bare Cu(111), reaction HfCp(NMe2)3 → Hf(C5H5)(NMe2)2* + NMe2* (HfCp(NMe2)3 = (cyclopentadienyl)tris(dimethylamido)hafnium) at a full inhibitor layer of butanoic acid (bound by nPrCOOH → C4H7O2* + ½ H2; 6.1 per nm²), 1.48 nm² cell; rev-vdW-DF2//r²SCAN+rVV10 (remark: not checked against measurements; a structure isn't fully relaxed; a surface atom is drawn up, over an unknown barrier; from a constrained structure, not a true saddle; its electronic state is in doubt); transition-state energy (relative to the separated reactants): 3.02 eV; activation barrier (from the adsorbed state): 3.50 eV; shift of the transition-state energy by the inhibitor (inhibited less uninhibited surface, each at its best site): 3.22 eV
W (110), bare, reaction Hf(NMe2)4 → C8H23HfN4* + H* (by C-H scission; Hf(NMe2)4 = tetrakis(dimethylamido)hafnium) at a full inhibitor layer of phenol (bound by phenol → C6H5O* + ½ H2; 2.7 per nm²), surface cell area 1.48 nm²; rev-vdW-DF2//r²SCAN+rVV10 (remark: not checked against measurements); transition-state energy (relative to the separated reactants): 0.02 eV; activation barrier (from the adsorbed state): 0.88 eV; shift of the transition-state energy by the inhibitor (inhibited less uninhibited surface, each at its best site): 3.06 eV
a-HfO2 with a surface OH coverage of 6.7 per nm², reaction O-H* + Hf(NMe2)4 → O-Hf(NMe2)3* + HNMe2 (Hf(NMe2)4 = tetrakis(dimethylamido)hafnium) at a full inhibitor layer of 1-octanethiol (bound by OctSH + OH* → C8H17S* + H2O; 4.2 per nm²), surface cell area 1.19 nm²; ωB97M-V//r²SCAN+rVV10 (remark: not checked against measurements; from a constrained structure, not a true saddle; one patch of a glass that a learned potential made); transition-state energy (relative to the separated reactants): 4.19 eV; activation barrier (from the adsorbed state): 4.95 eV; shift of the transition-state energy by the inhibitor (inhibited less uninhibited surface, each at its best site): 6.32 eV
Ru (0001), bare, reaction C3H7O* + H2O → iPrOH + OH* at a full inhibitor layer of isopropanol (bound by iPrOH → C3H7O* + ½ H2; 3.8 per nm²), surface cell area 1.57 nm²; rev-vdW-DF2//r²SCAN+rVV10 (remark: r2SCAN+rVV10 missed its lab check on layers' densities and losses; a lower path may exist; a structure isn't fully relaxed); transition-state energy (relative to the separated reactants): 0.17 eV
clean TiN(100) surface, reaction MoCl5 → MoCl4* + Cl* at a full inhibitor layer of CF3C2H4SH (bound by CF3C2H4SH → C3H4SF3* + ½ H2; 5.6 per nm²), surface cell area 1.78 nm²; optB88-vdW//r²SCAN+rVV10 (remark: not checked against measurements; the top may be a constrained point on the way into the layer); transition-state energy (relative to the separated reactants): 4.65 eV; shift of the transition-state energy by the inhibitor (inhibited less uninhibited surface, each at its best site): 9.71 eV